crystal  case  functional  remark  result
oxygen interstitial (O_i) in a-InGaZnO4 quenched at a rate of 270 K/ps  at a site where it rests at charge 0 as a peroxide ion, with O bonded to Zn at 1.94 Å, Zn at 1.98 Å, and O bonded to Zn at 1.93 Å, In at 2.15 Å, Fermi level at the conduction band minimum, against ½O2  HSE06 (relaxed in HSE06)  a learned potential made the glass; not checked against measurements, and a related check on crystals missed; one site in one model  formation energy in charge state 0 1.08 eV; formation energy in charge state -1 0.39 eV; formation energy in charge state -2 -0.38 eV
CH3C(O)CHC(CH2)O on I-precovered Rh(111) (2.5 I/nm²)  1.57 nm² surface supercell  rev-vdW-DF2  this method missed its lab check on clean surfaces  ΔE_form with CH4, H2O and H2 gases as the energy reference 4.39 eV
Ni(CH3N(CH3)CHCH(CH3)O)(dmap) adsorbed on Si-terminated NiSi2(111)  dmap: 1-dimethylamino-2-propoxide  optB88-vdW//rev-vdW-DF2  the same calculation in rev-vdW-DF2 missed its lab check  energy of formation from Ni(s), CH4(g), H2O(g), NH3(g) and H2(g) 6.64 eV
CHCHCCH–MoSi2(110) adsorption system (tetragonal substrate, molybdenum/silicon surface termination)  -  r²SCAN+rVV10//rev-vdW-DF2  the same calculation in rev-vdW-DF2 missed its lab check  E_form using CH4 gas and H2 gas as references 4.40 eV
Mo(cyclo[CCHCHCHCHCH]) adsorbed on Mo(321) precovered with 7.2 C per nm²  1.11 nm² surface supercell  optB88-vdW//rev-vdW-DF2  the same calculation in rev-vdW-DF2 missed its lab check on clean surfaces; the surface itself rearranges; the layer rearranges into a higher form than its reference, and a lower one may exist  formation energy relative to Mo(s), CH4(g) and H2(g) 4.49 eV; change in E_ads with respect to the pristine surface (positive = less strongly bound) -0.30 eV
Al(CH3CH(CH2)CH3)3Cl adsorbed on Al/Ir-terminated IrAl(110)  -  r²SCAN+rVV10//rev-vdW-DF2  the same calculation in rev-vdW-DF2 missed its lab check; a bond is so stretched that an adsorbate may be little more than its pieces  formation energy relative to Al(s), CH4(g), HCl(g) and H2(g) 5.81 eV
CH2C(O)CHCO/Ni(111) adsorption system  -  r²SCAN+rVV10//rev-vdW-DF2  the same calculation in rev-vdW-DF2 missed its lab check  ΔE_form with CH4, H2O and H2 gases as the energy reference 5.01 eV
SiF on Si-terminated C54 TiSi2(111) with 8.8 preadsorbed Si atoms per nm²  1.36 nm² surface supercell  optB88-vdW//rev-vdW-DF2  the same calculation in rev-vdW-DF2 missed its lab check on clean surfaces  ΔE_form with HF, SiH4 and H2 gases as the energy reference -0.76 eV